Computed values

compound, symmetry, system, method, substitutional energy [eV]
Co3N, P6322, "Si substituting for Co, 1 in 18", PBEsol, -0.10
PbS2, No. 205, "In dopant on a Pb site, 1 in 16", PET-OMAD-S (machine-learned potential), -0.18